DFT results

Q: What does transition-state theory on r2SCAN+rVV10 (no better than guessing on published processes) give for the initial uptake of (ethylcyclopentadienyl)(pyrrolyl)ruthenium with no inhibitor on clean Ru(0001) versus hydroxylated monoclinic ZrO2(-111) with bridging OH at 4.5 per nm² (p_precursor = 10 Pa) (remark: this method missed its lab check on sticking probabilities; first steps on ideal surfaces, not a film's selectivity; this approach missed its lab check on selectivity; uptake on Ru(0001) may be too high; uptake on ZrO2 is rough)?
A: The orders of magnitude by which uptake on Ru(0001) is faster than on ZrO2 at 350 °C is 4.1.